Cr3CoTe8 (space group C2/m), ultrathin sheet, 2-layer-thick film by HSE12s -> vacuum work function 5.67 eV